DFT results

PaFe₄P₁₂ (space group Im3̄); r2SCAN; net magnetization: 0.06 μB/atom
MnFeO₃(OH) (space group Pc); r2SCAN+rVV10; net magnetization: 0.00 μB/atom
CdSeO₄·H₂O (space group P2₁/c); r2SCAN; net magnetization: 0.00 μB/atom
Ti₂Fe₃Al₂ (space group P6/mmm); PBE; net magnetization: 0.27 μB/atom
Mg₂PtCuIn₂ (space group F222); PBE; net magnetization: 0.00 μB/atom
KMoO(PO₄)Cl (space group P4/nmm); r2SCAN+U; net magnetization: 0.00 μB/atom
K2Sr(O2)2 (space group Ibam); r2SCAN; net magnetization: 0.00 μB/atom
CaRh2IrB2 (space group Cmmm); r2SCAN; net magnetization: 0.00 μB/atom
SiBO₃ (space group R3̄c); PBE; net magnetization: 0.00 μB/atom
K₂NbVN₄ (space group Pmma); r2SCAN+rVV10; net magnetization: 0.00 μB/atom
Ti₃Mo₂As₄ (space group Cm); r2SCAN; net magnetization: 0.00 μB/atom
Cu₂BeO₃ (space group P4̄m2); r2SCAN; net magnetization: 0.00 μB/atom